DFT results

tetragonal CuPt₂W in #123, +1.5% biaxial strain in the (100) plane by r2SCAN+SOC -> density of states within about 0.2 eV of the Fermi level 0.442 states/eV per atom, mean Fermi velocity 5.482 10⁵ m/s, energy relative to the unstrained cell 8.885 meV/atom, mean in-plane stress, positive in tension 6.441 GPa